Calculated properties

| compound | symmetry | case | functional | remark | result |
|---|---|---|---|---|---|
| amorphous MgSiO3 | - | one H2O molecule, at one cell's lowest site, centred 2.45 Å from the nearest atom of the undisturbed glass, closest contact H to O 1.81 Å, at rest | r²SCAN+rVV10 | a learned potential made the glass; bonds of the glass change; for the intact gas, which may also react with the glass | highest harmonic vibrational wavenumber of the guest in the rigid glass 3510 cm-1; harmonic vibrational frequency of the guest's 2nd highest mode with the glass atoms frozen 3350 cm-1; harmonic wavenumber ν̃ of the 3rd highest guest mode in a rigid glass matrix 1670 cm-1; 4th highest harmonic normal-mode frequency of the gas species with the glass network fixed 830 cm-1; 5th highest harmonic normal-mode frequency of the gas species with the glass network fixed 750 cm-1; 6th highest harmonic normal-mode frequency of the gas species with the glass network fixed 620 cm-1 |
| hydroxylated anatase TiO2(001), with 4.7 terminal OH per nm² | - | surface O atom (bonded to H and 2 Ti; 1.1 Å below the adsorbate-free surface's top heavy atom) beside intact adsorbed ClF3, coverage 0.78 per nm² | r²SCAN ΔSCF on r²SCAN+rVV10 geometries | its lab check passed, but had no case like this; the real surface's full reconstruction is left out; partly dissociated, with a bond stretched by over 18% | O 1s core-level binding energy (CLBE, from the surface's pre-adsorption vacuum level, aligned to one measured peak) 537.28 eV; O 1s chemical shift referenced to the substrate's own O 1s line 1.63 eV; initial-state term of ΔEB(O 1s) relative to the substrate line 0.49 eV; O 1s XPS shift due to final-state effects, measured from the substrate's own peak 1.14 eV |
| the aqueous reaction Br2 + Zn(OH)(SH)(H2O)2 → SHBr + ZnBr(OH)(H2O)2 | - | undissociated molecules at 1 mol/L in pure water, no explicit solvent | LC-ωPBE-D3(BJ)/SMD//B3LYP-D4 | checked against only a few measurements | ΔrG(25 °C) -99.6 kJ/mol |
| Pb/F co-substituted rutile TiO2 (1 Ti-site Pb and 2 O-site F per 16 f.u.) | - | lowest-energy config. found, stress σ = 0, s.g. C2 | LDA | not checked against measurements; the rutile cell can't hold a distortion that may lower it | calculated band-gap energy 0.75 eV |
| inward diffusion of S on ferromagnetic Co (0001) | - | 2.1 S atoms/nm², from the most stable surface site to the most stable site 2.15–4.3 Å below the surface | BEEF-vdW + harmonic transition-state theory on rescaled rev-vdW-DF2 geometries and vibrations | not checked against measurements; the saddle leads to a state with a displaced host atom | rate constant at 200 °C expressed as log₁₀(k/s⁻¹) -35.7; rate constant at 300 °C expressed as log₁₀(k/s⁻¹) -27.2; rate constant at 400 °C expressed as log₁₀(k/s⁻¹) -21.3 |
| Ni(CH2CHCH2)2* → Ni(CH2CHCH2)(CH2CCH2)* + H* on δ-Ni2Si(100) (b < a < c), Ni-terminated, 4.8 I nm⁻² precoverage | - | simulation cell of 1.05 nm² in the surface plane | harmonic transition-state theory on RPBE//rev-vdW-DF2 | close to its periodic image, so may depend on the cell's size; the barrier may be too high, as the path starts above the reactants' lowest state; the layer rearranges into a higher form than its reference, and a lower one may exist; may be too fast, as any rise to the separated fragments isn't counted; the reactant is unbound in this method, so this means little | 200 °C forward rate constant, log10(k/s⁻¹) -7.1; 300 °C forward rate constant, log10(k/s⁻¹) -3.7; 400 °C forward rate constant, log10(k/s⁻¹) -1.3 |
| β-ZrF4(100) bearing one additional ZrF4 unit | - | reaction Zr(acnac)2* + F* + Hacnac(g) → Zr(acnac)3* + HF(g) (acnac = 4-iminopent-2-en-2-olate) at the added Zr atom (originally bonded to 6 F), lateral cell area of 1.54 nm² | HSE06-D3(BJ)//r²SCAN+rVV10 | not checked against measurements; a state may be metastable | reaction energy of ligand uptake 0.26 eV |
| thermal ALD of TiSi2 on Si/Ti-terminated C54-TiSi2(131) (axes a < b < c) from Ti(N(CH3)2)2Cl2, then SiH2I2 | - | doses: 10 Pa for 2 s then 100 Pa for 10 s, with 5 s purges | a mean-field microkinetic model on r²SCAN+rVV10//rev-vdW-DF2 (worse than guessing on published processes) | this model missed its lab check; growth from the precursor alone may be false; the model has no sink for the precursor's carbon, so any that stays limits growth; some by-products' volatility is assumed; saturation is unsure, as dense layers rebuild the surface; no growth of TiSi2, with solid SiC favoured; that may be false, as this functional puts deposition too far uphill | net Si GPC at 100 °C 0.00 atoms/nm²; net Ti GPC at 100 °C 0.00 atoms/nm² |
| amorphous In-Ga oxide (In:Ga = 1:2) | - | O atom (bonded to 3 In and 1 Ga; to 2 In and 1 Ga without the defect; 2.83 Å from the defect) at interstitial H (charge -1; as H on metal; nearest metals In at 1.8 Å, In at 1.9 Å, Ga at 2.6 Å, Ga at 3.0 Å and Ga at 3.1 Å) | LAK on r²SCAN geometries | such values missed their lab check; a learned potential made the glass; usually not the lowest form at this charge; includes a lasting rearrangement of the glass | ¹⁷O quadrupole coupling constant (C_Q) 2.86 MHz |
| the reactant complex of the gas-phase protolysis Sn(CH3O)2(CH3)2 + CH3OH → Sn(CH3O)3(CH3) + CH4 | - | singlet | ωB97X-D3(BJ) | - | H–C distance (bond formed in the reaction) 3.41 Å; hydrogen-carbon bond order from Mayer analysis for the bond that the reaction forms 0.00 |
| a single Mg adatom at an A step (with a square microfacet) of Rh(111) | - | - | transition-state theory on r²SCAN+rVV10 with PBEsol's prefactor | this method missed its lab check on barriers; the slab's magnetism may be an artefact | edge-diffusion jump rate per path along the base of the step at 25 °C 3.4e+07 s⁻¹; edge-diffusion jump rate per path along the base of the step at 100 °C 3.6e+08 s⁻¹; edge-diffusion jump rate per path along the base of the step at 250 °C 5.5e+09 s⁻¹; edge-diffusion jump rate per path along the base of the step at 400 °C 2.5e+10 s⁻¹ |
| Pt (platinum) | Fm-3m | vacancy-trapped helium, He adjacent to 12 Pt, incl. vacancy formation, μ_He from He(g) | r²SCAN+rVV10 on rescaled r²SCAN geometries | not checked against measurements; run without spin, though r2SCAN would give the crystal moments | heat of solution without zero-point correction 1.92 eV; dissolution energy with r2SCAN zero-point correction 2.00 eV |